Formula & Symmetry & Method & Remark & Magnetic moment per atom [Bohr magnetons per atom] \\
\hline
Ag3NbS4 & P-43m & r2SCAN+rVV10 & - & 0.00 \\
BaCu2SnS4 & P3121 & HSE06 & - & 0.00 \\
TaNbNi6 & P-6m2 & r2SCAN & - & 0.00 \\
Cd2ZnPSCl & Cc & r2SCAN & - & 0.00 \\
Ti6CoSi2 & P-62m & r2SCAN+rVV10 & - & 0.00 \\
Zn30SiTe29 & P1 & r2SCAN & the magnetic order is undecided & 0.02 \\
LiCaB9 & P4/mmm & r2SCAN & - & 0.00 \\
Cu2NiO4 & C2/m & r2SCAN & the magnetic order is undecided & 0.04 \\